Simulation summary

[DFT (PBE)] Sn3GePb2 (space group Imm2, #44): heat of formation = 0.1 eV/atom
[PBE+D3(BJ)] MgSn3O4 (space group P4mm): heat of formation = -1.6 eV/atom